First-principles data

ordered In0.5Ga0.5 (space group Pmmm, No. 47) by DFT (r2SCAN) → absorptive part of the interband relative permittivity at 3 eV 4.8, absorptive part of the interband relative permittivity at 5 eV 0.98
Fr2BeTe2 (space group Ibam, No. 72) by r2SCAN+rVV10 shifted to the HSE06 gap → refractive index na at 589 nm 2.33, refractive index nb at 589 nm 2.35, refractive index at 589 nm for light polarized along c 2.44
SrHfF6 (space group Cmme, No. 67) by DFT (r2SCAN) → first-neighbor distance r(Hf–F) 2.02 Å, first-neighbor distance r(Sr–F) 2.47 Å
AgNbWO6 (space group P-31c, No. 163) by DFT (r2SCAN) → principal component of the electric field gradient at the tungsten site 0.78 ×10²¹ V/m², asymmetry parameter of the electric field gradient at W 0.00, principal component of the electric field gradient at the oxygen site 2.15 ×10²¹ V/m², asymmetry parameter of the electric field gradient at O 0.27, magnitude of e²qQ/h at the O site 1.33 MHz, highest pure quadrupole resonance frequency of oxygen 0.394 MHz
InBr2F (space group Immm, No. 71) by r2SCAN+rVV10 → hole effective mass along b 1.5 m_0, mh* (∥ c) 3.3 m_0, a-axis hole mass mh,a 14 m_0
Ni2PtSn (space group P4/mmm, No. 123) by DFT (r2SCAN) → heat of formation -0.3 eV/atom
Ca2Au4AlSi3 (space group P-4m2, No. 115) by DFT (r2SCAN) → Drude plasma frequency 5.58 eV, rms band velocity at the Fermi level 7.98 ×10⁵ m/s, ρ0λ product 13.2 ×10⁻¹⁶ Ω m², lowest plasma frequency ωp 5.56 eV, maximum plasma frequency 5.58 eV, ρλ along the most favorable axis 12.9 ×10⁻¹⁶ Ω m²
HfZnIn (space group P63/mmc, No. 194) by DFT (r2SCAN) → first-neighbor distance r(Zn–In) 2.63 Å, first-neighbor distance r(Hf–Zn) 3.07 Å
ZrRhGe (space group Pnma, No. 62) by DFT (r2SCAN) → reflectivity at 450 nm 48 %, reflectivity at 550 nm 48 %, reflectivity at 633 nm 53 %, reflectivity at 650 nm 53 %
K2CuRhBr6 (space group Fm-3m, No. 225) by r2SCAN+rVV10 → calculated lowest direct bandgap 0.39 eV
Sr3Ti2VO9 (space group C2/m, No. 12) by r2SCAN+U → density-of-states mass of conduction electrons 2.0 m_0, effective density of states in the conduction band at 300 K 6.9e+19 per cm³, energy separation to the next conduction band of the same spin 0.04 eV, effective mass (holes) 3.2 m_0, DOS effective mass m*_DOS (holes) 5.0 m_0, effective density of states at the valence band edge at 300 K 2.8e+20 per cm³
Mg3In (space group P63/mmc, No. 194) by DFT (r2SCAN) → worst-axis ρ0λ 10.9 ×10⁻¹⁶ Ω m²